{"formula": "Si substituting for Al at the Σ11 (113)[1-10] symmetric tilt grain boundary in L12 Al3Sc", "case": "solute concentration per unit boundary area: 0.9 nm⁻²", "xc": "RPBE", "remark": "not checked against measurements", "most-stable-site segregation energy, bulk Al3Sc same-site reference, negative when bound [eV]": -0.29}